- aqueous SiF3-N(CH3)SiH3 + HF2⁻ reaction (Si–N cleavage, SiCN cluster model), 3 additional explicit water molecules, 1 M etchant, associative mechanism: PBE0-D3(BJ)/SMD//B3LYP-D4 (remark: this method missed its lab check) relative Gibbs energy of the pre-reactive complex (25 °C, separated reactants as zero) 31.0 kJ mol⁻¹, Gibbs free energy of the first transition state (Si-F bond formation) relative to the separated reactants at 25 °C 38.6 kJ mol⁻¹, Gibbs free energy of the first intermediate (adduct) relative to the separated reactants at 25 °C -5.5 kJ mol⁻¹, relative Gibbs energy of TS2 (hydrogen transfer, 25 °C, separated reactants as zero) 4.2 kJ mol⁻¹, G(INT2, adduct) − G(separated reactants) at 25 °C -16.2 kJ mol⁻¹, free-energy change at 25 °C on going from the isolated reactants to the third transition state (formation of the Si-O bond) -4.0 kJ mol⁻¹